Calculated properties

crystal  space group  system  method  electronic density of states near the Fermi level (within about 0.4 eV) [states/eV per atom]
triclinic In3Ag7  P-1, triclinic  point defect V_Ag^{×} (site 1 of 4), 30-atom cell  DFT (LDA)  0.308